Calculated properties

We ran r2SCAN+U on Ba3Pu2MoO9 [Pc] and found that its site moments (Mo) is -1.09 μB.